Formula & Space group & Case & Theory & Remark & Result \\
\hline
gaseous SnCl3(OSiH3) & - & name: trichloro(siloxo)tin & ωB97M-V without VV10//ωB97X-D3(BJ) & - & permanent dipole moment (PDM) 0.53 D \\
pristine GaAs (110) facet & - & C atom (in C2H6N; bonded to 3 H and N; one of 2 alike) of the adsorbed product of the step SiMe3(NMe2) → SiMe3* + NMe2*, surface concentration Γ = 0.74 nm⁻² & HSE06 ΔSCF on r2SCAN+rVV10 geometries & its lab check passed, but had no case like this; the product may have lower forms & C 1s BE (vs. E_vac of the adsorbate-free surface, one-point calibration to experiment) 289.69 eV \\
baddeleyite-type hafnia & - & C in an interstitial position (C_i), overall spin moment 0 μB when the defect charge is 0, 1 μB when it is -1, metastable arrangement when it is 0 & HSE & one charge is never the lowest (negative U); such barriers missed their lab check, and real ones can be far lower & ΔE_b for electron capture, q = 0 (classical, from potential energy curves along the configuration coordinate) 0.05 eV; Marcus barrier for conduction-band electron capture by the 0 charge state 0.03 eV \\
gaseous MoEt & - & name: ethylmolybdenum & binary-encounter-Bethe (BEB) theory on Hartree-Fock orbitals with an ωB97M-V threshold & not checked against measurements; Hartree-Fock's electronic state may differ from DFT's & maximum total ionisation cross section by electron impact 12.1 Å²; peak position of the electron-impact ionization cross section 66 eV \\
amorphous Ga-Zn oxide (Ga:Zn = 1:5) & - & O vacancy (charge +1; the missing O was bonded to 2 Ga and 1 Zn; nearest metals Ga at 1.6 Å, Zn at 1.8 Å, Ga at 2.1 Å, Zn at 3.4 Å and Zn at 3.4 Å) & HSE06 on r2SCAN geometries & not checked against measurements; a learned potential made the glass; this form is never the stable one in HSE06 & second-moment width √M_2 of the full In, Ga and H ESR hyperfine envelope 69.9 mT; overall ESR hyperfine broadening from In, Ga and H nuclei (standard deviation σ, single dominant nucleus excluded) 1.2 mT; spin PR (fraction of the ~150-atom supercell) 0.045 \\
initially clean GaN(10-10) with 9.1 adsorbed HF molecules per nm² & - & cell area 0.99 nm² & r2SCAN+rVV10 & a rebuilt layer, which a real surface needn't reach; from a provisional projection & average ICOHP of the H-N bonds for added H coordinated to 1 N -8.69 eV; average H–N ICOBI of added H atoms coordinated to 1 N 0.80 \\
gas-phase ion-pair formation e⁻ + Ir(acac)(chd) → Ir(chd)⁺ + acac⁻ + e⁻ & - & acac: acetylacetonato, chd: 1,3-cyclohexadiene & ωB97M-V//ωB97X-D3(BJ) & not checked against measurements & thermodynamic energy threshold E_thr at 0 K 8.49 eV \\
pristine NiAl (110) facet & - & C atom (bonded to 2 H, C and Ga; C-C 1.52 Å, C-Ga 2.10 Å; one of 2 alike) of intact adsorbed GaEt3, surface concentration Γ = 1.08 nm⁻² & r2SCAN ΔSCF on r2SCAN+rVV10 geometries & not checked against measurements; at best metastable, as a reacted form is lower & core-level C 1s binding-energy shift (relative to C bonded to 2 H, C and Ga in gaseous GaEt3, after adding the adsorbate-free surface's work function) -1.37 eV; initial-state part of the C 1s shift (relative to C bonded to 2 H, C and Ga in gaseous GaEt3, after adding the adsorbate-free surface's work function) 1.20 eV; final-state (screening) part of the C 1s shift (relative to C bonded to 2 H, C and Ga in gaseous GaEt3, after adding the adsorbate-free surface's work function) -2.57 eV \\
IGZO & P2/m, #10 & Al incorporated on the Zn sublattice next to a Zn vacancy defect (Al_Zn–v_Zn), Ga and Zn ordered in rows, charge 0, spin 1/2, about C1 symmetry, nucleus: Al with 5 O at 1.81 to 1.98 Å, part of the defect, 4.08 Å from the atom with the most spin & HSE & this charge is never the stable one; the isotropic part lacks core polarization & principal ²⁷Al hyperfine coupling of smallest magnitude 0.35 MHz; principal ²⁷Al hyperfine coupling of second-largest magnitude -0.37 MHz; largest-magnitude principal value of the ²⁷Al hyperfine tensor -0.44 MHz \\
gaseous Co(allyl) & - & name: (allyl)cobalt & ωB97M-V//ωB97X-D3(BJ) & not checked against measurements; a ground state's spin is unsure & electron affinity E(optimized neutral) − E(optimized anion) 0.64 eV; vertical detachment energy of the anion 0.71 eV \\
reaction AsOI2(g) + e⁻ → AsOI(g) + I⁻(g) & - & - & PBE0-D3(BJ)//ωB97X-D3(BJ) & not checked against measurements & thermodynamic energy threshold E_thr at 0 K -2.32 eV \\
sinoite (disilicon dinitride oxide) & - & C incorporated on the N sublattice (C_N) & HSE & not checked against measurements & zero-phonon line for electron capture in charge state 0 3.92 eV; relaxation energy E_rel (electron capture, initial charge 0) 1.03 eV; ⟨ħω⟩ (e⁻ capture, initial q = 0) 99 meV; lower bound on the electron–phonon coupling strength (Huang–Rhys S) for electron capture at defect charge 0 10.4; classical barrier for nonradiative electron capture in the 0 charge state 2.02 eV; luminescence peak if a centre of charge 0 captures an electron radiatively 2.89 eV \\
gas-phase reaction WF6 + cyclo[OSiH2OSiH2] → W(OSiH2OSiH2F)F5 & - & second reactant: a molecular model of a siloxane ring of two Si; surface modeled: silica & transition-state theory with Eckart tunneling on CCSD(T)//ωB97X-D3(BJ) & not checked against measurements; overstated, as the saddle lies below the reactants; its basis overbinds saddles with such heavy atoms, so the barrier is probably too low & log10 k at 100 °C (high-pressure limit, k in cm³ molecule⁻¹ s⁻¹) -13.5; log10 k at 200 °C (high-pressure limit, k in cm³ molecule⁻¹ s⁻¹) -13.7; log10 k at 300 °C (high-pressure limit, k in cm³ molecule⁻¹ s⁻¹) -13.8; log10 k at 400 °C (high-pressure limit, k in cm³ molecule⁻¹ s⁻¹) -13.8 \\
clean W(110) & - & ordered monolayer of the amine C4H11N (R-NH2 → RNH2*, R = butyl), 4.72 molecules/nm², 1 per cell & optB88-vdW on rev-vdW-DF2 geometries & this kind of calculation missed its lab check; such changes were mostly too negative; noisy by about 0.05 eV & work function change upon coating -2.94 eV \\
gaseous Sn(NH2) & - & name: amidotin & binary-encounter-Bethe (BEB) theory on Hartree-Fock orbitals with an ωB97M-V threshold & not checked against measurements & electron-impact TICS at 50 eV 7.53 Å²; electron-impact TICS at 70 eV 7.38 Å²; electron-impact TICS at 100 eV 6.77 Å²; electron-impact TICS at 200 eV 4.98 Å²; electron-impact TICS at 500 eV 2.77 Å²; electron-impact TICS at 1000 eV 1.64 Å² \\
cubic diamond (carbon) & - & Cu in an interstitial position (Cu_i), charge state +1, free-carrier scattering neglected, defect concentration 1 × 10²⁰ cm⁻³ & HSE06 (partly with r2SCAN force constants) + T-matrix and Boltzmann transport & the same calculation in r2SCAN missed its lab check on dopants that give free carriers; from a small supercell, whose images affect the defect strongly & mode-averaged phonon-defect scattering rate at ν = 4 THz 120 ns⁻¹; mode-averaged phonon-defect scattering rate at ν = 6 THz 35 ns⁻¹; mode-averaged phonon-defect scattering rate at ν = 8 THz 42 ns⁻¹; mode-averaged phonon-defect scattering rate at ν = 12 THz 130 ns⁻¹; mode-averaged phonon-defect scattering rate at ν = 16 THz 280 ns⁻¹; mode-averaged phonon-defect scattering rate at ν = 24 THz 200 ns⁻¹ \\
bare anatase TiO2(101) & - & etch step CHF3(g) → CHF2 (on 1 O and 1 Ti) + F (on 1 Ti) (CHF3 breaking its C-F bond), 1.16 nm² cell & transition-state theory on HSE06-D3(BJ)//r2SCAN+rVV10 & not checked against measurements & log10 of the rate in s⁻¹ at which a free site reacts over the barrier with the gas at 1 Torr, 25 °C -22.2; log10 of the rate in s⁻¹ at which a free site reacts over the barrier with the gas at 1 Torr, 250 °C -12.0; log10 of the rate in s⁻¹ at which a free site reacts over the barrier with the gas at 1 Torr, 600 °C -6.3; log10 k_ads→TS (s⁻¹) at 25 °C, adsorbed state as reactant -18.0; log10 k_ads→TS (s⁻¹) at 250 °C, adsorbed state as reactant -5.1; log10 k_ads→TS (s⁻¹) at 600 °C, adsorbed state as reactant 1.8 \\
β-Si3N4(0001) terminated by 6.0 NH2 and 6.0 NH per nm², after substitution of 6.0 NH2 per nm² by Cl & - & cell area 1.50 nm² & r2SCAN+rVV10 & from a provisional projection & ICOHP_avg,before of retained Si–N back bonds for surface Si that ends up bonded to 1 added Cl -8.21 eV; back-bond strength as mean ICOHP after modification, intact Si–N bonds of surface Si bonded to 1 added Cl -8.18 eV \\
monoclinic HfO2(001) between TaC(001) electrodes & - & model's 6 Hf atoms bonded to five O and one C in the monoclinic HfO2(001) in a stack & PBEsol on r2SCAN geometries & atoms' shifts narrowly missed their lab check; one small model of the interface; the shift's zero is unsure by a few tenths of an eV; the frozen core made Hf's shifts 21% too large in test molecules & mean initial-state Hf 4f chemical shift referenced to the average binding energy in monoclinic HfO2(001) between 3 and 5.5 Å from the metal -0.23 eV; lowest Hf 4f binding-energy shift in the initial-state approximation, with respect to the average for atoms 3–5.5 Å from the metal in monoclinic HfO2(001) -0.45 eV; max. initial-state Hf 4f BE shift vs. the mean line in m-HfO2(001) 3–5.5 Å from the metal -0.09 eV \\
gaseous Ge(NMe2)2 & - & name: bis(dimethylamido)germanium & binary-encounter-Bethe (BEB) theory on Hartree-Fock orbitals with an ωB97M-V threshold & not checked against measurements & Maxwellian electron-impact ionization rate coefficient at T_e = 2 eV 8.6e-16 m³/s; Maxwellian electron-impact ionization rate coefficient at T_e = 3 eV 5.3e-15 m³/s; Maxwellian electron-impact ionization rate coefficient at T_e = 5 eV 2.9e-14 m³/s; Maxwellian electron-impact ionization rate coefficient at T_e = 10 eV 1.4e-13 m³/s \\
clean Mo(110) & - & Mo(CO)6 adsorbed on a full inhibitor layer of 1,3-dimethylimidazol-2-ylidene (bound by IMe → C5H7N2* + ½ H2; 2.6 per nm²), less one molecule per cell,, 1.54 nm² supercell, gas pressure 10 Pa & transition-state theory on r2SCAN+rVV10 & not checked against measurements; with estimated vibrations & log10 θ_mol,eq (fractional, non-reactive) at 250 °C -9.4 \\
gaseous SiHClI & - & name: chloroiodosilyl radical & CCSD(T)//ωB97X-D3(BJ) & not checked against measurements & vertical IP 8.45 eV; vertical electron affinity EA_v 1.70 eV; electron affinity E(optimized neutral) − E(optimized anion) 2.60 eV; vertical detachment energy of the anion 3.22 eV \\
undercoordinated Ge atom (three bonds to Si, one dangling bond) near the boundary between SiO2 and the (001) surface of relaxed Si0.75Ge0.25 & - & 0.5 Å into the Si0.75Ge0.25 from interface 2, total charge +1, reaction: Ge-H + H in a bond of the channel → bare Ge + H2 & r2SCAN + transition-state theory with a kT/h prefactor & one path at one site in one model; the reactants have a lower arrangement; the same calculation in HSE06 missed its lab check & log10 of the forward rate constant (s⁻¹) from the ZPE-corrected barrier at 125 °C 2.6; log10 of the forward rate constant (s⁻¹) from the ZPE-corrected barrier at 400 °C 7.0 \\
surface-bound Si2H6 on IrSi (011) in the b < a < c axis setting, Si-terminated & - & - & r2SCAN+rVV10//rev-vdW-DF2 & the same calculation in rev-vdW-DF2 missed its lab check; some starts fell apart, so it may be short-lived & adsorption energy ΔE_ads (exothermic negative) -0.53 eV; formation energy referenced to gas-phase SiH4 and H2 -0.40 eV \\
t-HfO2:Al (P42/nmc) with 6.25% Al on the cation sublattice and 1.56% charge-compensating V_O on the O sublattice & - & coherent with the (001) plane of the polar phase at -2% biaxial strain, in its own most stable orientation, one SQS supercell (Hf30Al2O63) & r²SCAN & not checked against measurements; the tetragonal cell is distorted, and is tetragonal only on average & calculated electronic band gap (counting any defect levels) 4.69 eV \\
clean Si(001)-2×1 & - & reaction GeH4(g) → GeH3* + H* (dissociative adsorption) at the two atoms of one dimer (bare Ge and bare Ge), 2.36 nm² cell & transition-state theory on HSE06-D3(BJ)//r2SCAN+rVV10 & r2SCAN+rVV10 missed its lab check on barriers & decadic logarithm of the rate per available site in 1/s, from the gas phase over the barrier, at 1 Torr and 400 °C 1.7; decadic logarithm of the rate per available site in 1/s, from the gas phase over the barrier, at 1 Torr and 600 °C 2.1; decadic logarithm of the rate per available site in 1/s, from the gas phase over the barrier, at 1 Torr and 800 °C 2.4; decadic logarithm of the rate per available site in 1/s, from the gas phase over the barrier, at 1 Torr and 1000 °C 2.6; log10 k_ads→TS (k in s⁻¹) at 400 °C 7.4; log10 k_ads→TS (k in s⁻¹) at 600 °C 8.6 \\
N⁺ fragment ion production via e⁻ + ClCN → CCl + N⁺ + 2e⁻ in the gas phase & - & parent molecule: cyanogen chloride & r2SCAN-D4//ωB97X-D3(BJ) & - & thermodynamic energy threshold E_thr at 0 K 22.51 eV \\
Si(110), with one H on each top Si atom & - & etch step (*Si)(*SiH)SiCl2 + Cl2(g) → (*SiH)SiCl3 + *SiCl (Cl2 breaking the Si-Si back bond; once the site has reacted with 1 HCl), 1.25 nm² cell & r2SCAN+rVV10 & this method missed its lab check on barriers; a lower path may exist & forward barrier from the adsorbed state 1.25 eV; TS energy relative to isolated reactants 1.01 eV; backward activation energy E_a,b 5.36 eV; overall activation energy (maximum energy increase from any state to any subsequent state) 1.25 eV \\
wurtzite-structure AlN containing 4.17 at.% lithium and 4.17 at.% vanadium relative to total cations & - & cell relaxed to zero stress, single Al44Li2V2N48 SQS, all units switched together via the layered hexagonal phase & r2SCAN+rVV10 & not checked against measurements & ΔE_sw (switching barrier) 167.9 meV per formula unit; end-point energy difference of the switching path (final minus initial) at fixed dopant arrangement 5.0 meV per formula unit; P_s along c (ΔP/2) 133.8 μC/cm² \\
an isolated pair of neutral N and Xe atoms & - & lowest electronic state found, spin-unrestricted & scalar-relativistic r2SCAN & - & ⟨S²⟩(R = 1.1 Å) 0.75; ⟨S²⟩(R = 1.2 Å) 0.75; ⟨S²⟩(R = 1.3 Å) 0.76; ⟨S²⟩(R = 1.4 Å) 0.76; ⟨S²⟩(R = 1.5 Å) 0.76; ⟨S²⟩(R = 1.6 Å) 0.76 \\
loss of SiH from adsorbed cyclo[CH(SiH)CHCHCHCH] to give Cp(ads) and SiH(ads) on C49-TiSi2(021) terminated by silicon (cell setting a < c < b) & - & - & harmonic transition-state theory on optB88-vdW//rev-vdW-DF2 & the same calculation in rev-vdW-DF2 missed its lab check on barriers & log10(k_f/s⁻¹) at 200 °C 8.1; log10(k_f/s⁻¹) at 300 °C 9.2; log10(k_f/s⁻¹) at 400 °C 10.0; log10 of the reverse rate coefficient in s⁻¹ per surface site at 300 °C, for unit coverages of the reacting species 8.3 \\
2H-tungsten diselenide & - & H in an interstitial position next to H in an interstitial position (H_i–H_i), 2H polytype, at the measured lattice, charge 0, Ci but nearly C2h symmetry, local vibrational mode: the 4th highest of 5, mainly a rattling of the whole H2 molecule & r²SCAN & - & Δω_harm (H → D at both defect H atoms) -173.8 1/cm; harmonic H/D frequency ratio with both H atoms of the defect replaced by D 1.392 \\